Simulation summary

Calculations on Cs2NaHoCl6 (Fm-3m) with r2SCAN+rVV10 yield a crystallographic density D$_x$ of 3.71 g/cm3 and an E$_{hull}$ (compound itself excluded from the hull) of -31 meV atom⁻¹.
With r2SCAN meta-GGA, we obtain for Ag11Sb (P-3m1) a crystallographic density D$_x$ of 10.07 g/cm3, a cohesion energy of 2.81 eV/atom and a density of states at the Fermi energy of 0.29 per eV per atom.
Calculations on KTa$_2$Se$_4$ (#187) with DFT (PBE) yield a crystallographic density D$_x$ of 6.58 g/cm3, an E$_{hull}$ (compound itself excluded from the hull) of -53 meV atom⁻¹, a cohesion energy of 4.94 eV/atom and a density of states at the Fermi energy of 0.35 per eV per atom.
With DFT (PBE), we obtain for Cs$_2$Lu$_6$In$_9$ (#65) a crystallographic density D$_x$ of 7.05 g/cm3, an E$_{hull}$ (compound itself excluded from the hull) of 91 meV atom⁻¹, a cohesion energy of 3.02 eV/atom and a density of states at the Fermi energy of 0.59 per eV per atom.